compound, symmetry, case, theory, result
Pt19Ag6Au5B4, P1, -, r2SCAN, density 17.36 g/cm³; cohesive energy 5.03 eV/atom; states at Fermi level 0.35 per eV per atom
CsIr2Ge2, I4/mmm, -, r2SCAN, density 8.80 g/cm³; energy above competing phases 22 meV/atom; cohesive energy 4.85 eV/atom; states at Fermi level 0.54 per eV per atom
In3AsSe6, P-1, without spin polarization, r2SCAN+rVV10, density 5.76 g/cm³; cohesive energy 3.24 eV/atom
Zr3InC2Bi, P21/m, -, r2SCAN, density 7.89 g/cm³; cohesive energy 6.05 eV/atom; states at Fermi level 0.244 per eV per atom
CdAlSbTe, Pmn21, -, r2SCAN+rVV10, density 5.11 g/cm³; energy above competing phases 6 meV/atom; cohesive energy 2.96 eV/atom
CaIn2O4, P4122, -, r2SCAN, density 5.66 g/cm³; cohesive energy 4.81 eV/atom
MnCo5Pt4, P-1, -, r2SCAN, density 14.27 g/cm³; cohesive energy 5.16 eV/atom; states at Fermi level 0.494 per eV per atom
Rb2MnGaN4, P2/c, -, r2SCAN, density 3.88 g/cm³; energy above competing phases 343 meV/atom; cohesive energy 3.38 eV/atom
Tm8Ru3Pt21, Fm-3m, -, r2SCAN, density 17.97 g/cm³; energy above competing phases 66 meV/atom; states at Fermi level 0.55 per eV per atom
Ag2GeTe3, Cc, -, r2SCAN+rVV10, density 6.46 g/cm³; energy above competing phases 4 meV/atom; cohesive energy 3.05 eV/atom
LaTh3C4, Pm-3m, -, r2SCAN+rVV10, density 9.59 g/cm³; energy above competing phases 120 meV/atom; cohesive energy 7.04 eV/atom; states at Fermi level 0.44 per eV per atom
Y2HgSe2S2, P-3m1, -, r2SCAN+rVV10, density 4.97 g/cm³; energy above competing phases 120 meV/atom; cohesive energy 4.63 eV/atom
CsTi12B6O6N6, P-62m, -, r2SCAN+rVV10, density 4.49 g/cm³; cohesive energy 6.73 eV/atom; states at Fermi level 0.217 per eV per atom
Hf5Mo3O19, P-1, -, r2SCAN, density 7.61 g/cm³; energy above competing phases 40 meV/atom; cohesive energy 6.80 eV/atom
ScPtAl, P-62m, -, r2SCAN, density 8.43 g/cm³; energy above competing phases 37 meV/atom; cohesive energy 5.63 eV/atom; states at Fermi level 0.73 per eV per atom
EuUO4, Cmmm, -, r2SCAN, density 8.07 g/cm³; energy above competing phases 112 meV/atom; cohesive energy 6.62 eV/atom